[r2SCAN] tetragonal La16RhSi11 (space group #81): ΔH_f = -0.74 eV atom⁻¹
[HSE06] triclinic La8Ga7RhO24 (space group #2): calculated bandgap energy = 4.37 eV
[r2SCAN] monoclinic CaV2O6 (space group #12): ρ = 3.10 g/cm³, formation energy with respect to competing phases = -11 meV per atom, atomization energy per atom = 5.98 eV atom⁻¹
[r2SCAN+rVV10] NaPd2Te3 (space group P-3m1): modulus of rigidity = 14 GPa, modulus of elasticity in tension = 36 GPa
[r2SCAN] tetragonal Sc2CoIr5B2 (space group #127): maximum magnetic moment on an individual atom = 2.40 Bohr magnetons, magnetisation μ_0M = 0.04 T, magnitude of the spin polarisation P at the Fermi energy = 1 %, energy of the lowest non-ferromagnetic order relative to the ferromagnetic state = -9 meV per magnetic atom; vs lab value: saturation moment per atom 0.12 μB (approximate)
[r2SCAN, quasi-harmonic to first order] Zr5N6 (space group C2/m): mean linear thermal expansion coefficient at 300 K from r2SCAN = 7.9 10⁻⁶/K, linear thermal expansivity α averaged from 300 K to 1000 K using the r2SCAN meta-GGA = 9.1 10⁻⁶/K, r2SCAN Grüneisen parameter γ at 300 K = 2.00, constant-volume thermal pressure coefficient at 300 K from the r2SCAN functional = 5.05 MPa/K
[r2SCAN+rVV10] monoclinic Na2GeSe3 (space group #14), (021) facet (remark: perhaps lowered by a distortion): surface formation energy = 0.39 J/m²
[r2SCANh] monoclinic Zn4HfTi5O16 (space group #8): calculated direct band gap = 3.75 eV, calculated fundamental gap including spin–orbit effects = 3.68 eV, ρ = 5.39 g/cm³, formation energy with respect to competing phases = 71 meV per atom